Pb<sub>2</sub>O<sub>3</sub> (#31) by G0W0@r2SCAN → computed G₀W₀ gap 2.04 eV